First-principles data

tetragonal lead titanate (space group P4mm, no. 99), Sc substituting for Pb (Sc_{Pb}) by r2SCAN with HSE06 band edges + a polaron self-interaction correction (remark: less sure for a partly filled d or f shell; the host's gap is unsure; this method missed its lab check) → E(0/+1) - E_VBM 2.97 eV, E_CBM - E(0/+1) 0.09 eV
elementary step SiH3Cl* → SiH3* + Cl* on the Ni/Si-terminated NiSi(111) surface precovered by 1.9 acac nm⁻², 1.54 nm² cell, acac: acetylacetonate by harmonic transition-state theory on r2SCAN+rVV10//rev-vdW-DF2 (remark: the same calculation in rev-vdW-DF2 missed its lab check on clean surfaces' barriers; getting through the layer probably has a higher barrier) → log10 of the forward rate constant in s⁻¹ at 200 °C 10.9, log10 of the forward rate constant in s⁻¹ at 300 °C 10.9, log10 of the forward rate constant in s⁻¹ at 400 °C 11.0, base-10 logarithm of the per-site reverse rate constant in s⁻¹ at 300 °C and unit coverages 0.1, log10(sr) at 300 °C, with sr the reactive sticking coefficient without blocking by the layer -0.7
V_Ga close to the coherent Al0.25Ga0.75N/GaN(0001) heterointerface, Al0.25Ga0.75N strained to GaN, 1.0 Å into the Al0.25Ga0.75N from interface 2, the N face, (000-1), of GaN against Al0.25Ga0.75N, at a site bonded to 4 N by HSE06 (remark: one site in one model; the defect moves or rebonds away from this site; this method missed its lab check) → Fermi contact coupling of 14N at the atom carrying the most spin, charge state +2 54.0 MHz
Hacac adsorbed on Al-terminated Ni2Al3(10-11), Hacac: acetylacetone (enol) by r2SCAN+rVV10//rev-vdW-DF2 (remark: the same calculation in rev-vdW-DF2 missed its lab check on binding energies) → harmonic Gibbs free energy of adsorption at 10 Pa and 200 °C -1.56 eV, harmonic Gibbs free energy of adsorption at 10 Pa and 300 °C -1.25 eV, harmonic Gibbs free energy of adsorption at 10 Pa and 400 °C -0.94 eV
Ag diffusion along the coincidence interface of Cu(111) with two sheets of graphene, matched at 12:13 surface cells, rotated by 16.1°, graphene strained by -1.5% and -1.5% by RPBE+D4 (remark: the same calculation in r2SCAN missed its lab check; an idealized interface) → ΔE_sub of Ag relative to the most stable Ag state there 0.00 eV, energy of substitutional Ag paired with an Cu-site vacancy, relative to the lowest-energy Ag state there 0.98 eV
amorphous In-Ga-Zn-O (In:Ga:Zn = 3:1:1), H atom (neighbours In at 2.02 Å (which has 4 O), In at 2.04 Å (4 O), In at 2.33 Å (5 O); nearest O at 2.53 and 2.58 Å) at an O vacancy holding one H (charge +1; as H on metal; the missing O was bonded to 4 In; nearest metals In at 2.1 Å, In at 2.3 Å, In at 2.3 Å, In at 2.5 Å and In at 3.1 Å) by HSE06 on r2SCAN geometries (remark: such values missed their lab check, which had only other elements; a learned potential made the glass) → ²H NMR quadrupolar coupling parameter C_Q -0.024 MHz, asymmetry ηQ of the quadrupole coupling tensor 0.84
a Si vacancy near the interface of pseudomorphic Ge on Si(001), 7.5 Å into the Si from interface 1, at a site bonded to 4 Si by HSE06 (remark: one site in one model; one charge is only metastable; this method missed its lab check) → unrelaxed charge transition level (0 → -1, initial-state geometry) with respect to the valence band top of Ge 0.00 eV, E_rel (q: 0 → -1, after the vertical transition) 0.22 eV, unrelaxed charge transition level (-1 → 0, initial-state geometry) with respect to the valence band top of Ge -0.38 eV, E_rel (q: -1 → 0, after the vertical transition) 0.17 eV, configuration-coordinate difference ΔQ between the 0 and -1 charge states 3.8 amu^½ Å
dissociation of adsorbed AlHBr into AlBr* and H* on Al-terminated ZrAl3(110) (D0₂₃ structure) by RPBE//rev-vdW-DF2 → energy barrier for the surface reaction from the adsorbed initial state 0.26 eV
magnesium replacing aluminum paired with oxygen replacing nitrogen at the 180-degree domain wall on (10-10) in wurtzite AlN, the zigzag inversion boundary IDB*, charge 0, defect at (0.333, 0.667, 0) and (-0.333, 0.333, 0) of the non-polar parent's cell, one defect per 185 Å² of wall, wall moving held flat by r2SCAN on r2SCAN+rVV10 geometries (remark: not checked against measurements) → maximum cumulative energy rise as the domain wall passes the defect, easier direction 6.232 eV, ΔE_barrier for the DW to pass the defect, overall, harder direction 6.232 eV, energy barrier for moving the defect-free domain wall over the same wall area 6.017 eV
amorphous In-Ga oxide (In:Ga = 2:1), O atom (bonded to 3 In and 1 Ga; 2.97 Å from the defect) at an O vacancy (charge +2; the missing O was bonded to 2 In and 1 Ga; nearest metals Ga at 2.0 Å, In at 2.0 Å, In at 2.5 Å, In at 3.4 Å and In at 3.4 Å) by HSE06 on r2SCAN geometries (remark: such values missed their lab check; a learned potential made the glass) → ¹⁷O quadrupolar coupling constant C_Q 2.61 MHz
MgO (space group Fm-3m), Al on Mg's site next to B on Mg's site, charge +1, Cs symmetry, local vibrational mode: the highest of 3 by RPBE at r2SCAN's lattice (remark: its lab check passed, but had no case like this) → harmonic frequency ω 721 cm-1
gaseous YEt2(OH), name: diethyl(hydroxo)yttrium by CCSD(T)//ωB97X-D3(BJ) (remark: not checked against measurements) → vertical ionisation energy (VIE) 7.83 eV, IE_ad (rearranged cation structure) 7.08 eV, adiabatic electron affinity EA_ad (anion undergoes rearrangement) 0.53 eV, vertical detachment energy of the isomerized anion 0.84 eV
amorphous In-Ga-Zn-O (In:Ga:Zn = 3:2:1), In atom (bonded to 6 O at 2.10 to 2.41 Å), defect-free, quenched sample 3 by LAK on r2SCAN geometries (remark: such values missed their lab check, which had only other elements; a learned potential made the glass) → C_Q (e²qQ/h) of ¹¹⁵In -133 MHz
otherwise H-terminated Ge(001)-(2×1), reaction Ga(CH3)2* + H* → GaCH3* + CH4(g) (elimination from an adsorbed fragment; the group's CH3 leaves with the other site's H) at the two atoms of one dimer (Ge-Ga(CH3)2 and Ge-H), 2.56 nm² cell by transition-state theory on rev-vdW-DF2//r2SCAN+rVV10 (remark: not checked against measurements) → decadic logarithm of the kinetic constant for passing over the barrier, k in s⁻¹, at 300 °C -1.4, decadic logarithm of the kinetic constant for passing over the barrier, k in s⁻¹, at 400 °C 0.7, decadic logarithm of the kinetic constant for passing over the barrier, k in s⁻¹, at 500 °C 2.2
Be solute atom in the [001]-tilt Σ5 (310) symmetric grain boundary of bcc Mo, one solute atom per 0.78 nm² by PBEsol (remark: the same calculation in r2SCAN missed its lab check) → energy change on moving the solute from a substitutional site in bulk Mo to the most stable segregation site -1.07 eV
first intermediate in the aqueous cleavage of the W-N bond of WO2(OH)-NHWO2OH (a cluster model of the oxidised surface of a nitride of W) by HO2⁻ (keeping its O-O bond), 3 further explicit waters, etchant at 1 mol/L, a path on which the metal first binds the new group; at this point: with the bond whole and a new group other than water on the metal by ωB97M-V/SMD//B3LYP-D4 → bond order (Wiberg) of the W–N linkage to the departing fragment 0.65, IAO net charge q(W) of the central atom 2.00 e, net atomic charge of the leaving N from IAO population analysis -0.98 e